First-principles data

N12 run on Ti3NbAl2N2 (space group P3m1), Mn_Ti (site 1 of 3), sublattice concentration 1/12 (remark: doubtful) finished: total magnetization of the cell = 2.129 Bohr magnetons
r2SCAN+D4 run on Au5Ag4 (space group I4/mmm) finished: E_form = -0.1 eV per atom
TM run on Pt2GeSi2 (space group P21/m), (010) surface, 7.2 Å film (remark: doubtful: it includes the strain energy of another functional's geometry) finished: surface energy γ = 1.6 J/m^2
vdW-DF2 run on SrCa2Zn2 (space group C2/m), La_Sr, sublattice concentration 1/5 finished: density of states N(E) averaged over approximately EF ± 0.4 eV = 0.908 states/eV per atom
GAM run on Au5Zn2Al2 (space group C2/m), (010)-oriented surface, film thickness 8.7 Å finished: density of states N(E) averaged over approximately EF ± 0.2 eV = 0.338 states/eV per atom
hybrid DFT (HSE06) run on Sc2In2GaN5 (space group C2/m), (110)-oriented surface, film thickness 12.1 Å finished: valence band maximum below the vacuum level = 4.7 eV
TASK run on huntite-type LaFe3B4O12 (remark: not the ground state) finished: maximum site-projected spin moment = 4.306 Bohr magnetons
AM05 run on MgLaRh4 (space group F-43m) finished: density of states N(E) averaged over approximately EF ± 0.4 eV = 1.017 states/eV per atom
HISS run on TaMoSi (space group Ima2), (010)-oriented surface, film thickness 9.0 Å finished: calculated band-gap energy = 0.0 eV
SCAN+rVV10 run on RbSc5Te8 (space group C2/m), neutral Te vacancy (site 1 of 4), 28-atom cell (remark: doubtful: the moment doesn't fit the electron count, so bands are partly filled on this k-mesh) finished: calculated widest gap in the density of states around EF = 0.590 eV, calculated electronic gap between occupied and empty levels = 0.000 eV
DFT (r2SCAN) run on Sc3Ir2Ga3 (space group P31m), Lu_Sc, sublattice concentration 1/9 finished: density of states N(E) averaged over approximately EF ± 0.4 eV = 0.563 states/eV per atom
DFT (r2SCAN) run on SrZn2 (space group P6_3/mmc), (10-10)-oriented surface, film thickness 10.0 Å finished: density of states N(E) averaged over approximately EF ± 0.2 eV = 0.576 states/eV per atom
hybrid DFT (HSE06) run on Cd3Zn4Te7 (space group P1) finished: calculated widest gap in the density of states around EF = 1.819 eV, calculated electronic gap between occupied and empty levels = 1.819 eV
DFT (r2SCAN) run on CoPtNi2Al4 (space group P4mm) finished: density of states N(E) averaged over approximately EF ± 0.2 eV = 0.377 states/eV per atom, spin polarization near the Fermi level = 4.93 %, maximum site-projected spin moment = 0.823 Bohr magnetons
r2SCAN50 run on InBiO4 (space group P2/c) finished: calculated electronic gap between occupied and empty levels = 4.087 eV
DFT (r2SCAN) run on wurtzite CdS (space group P63mc), Sn substituting for Cd, 1 in 24 finished: substitutional energy = 1.6 eV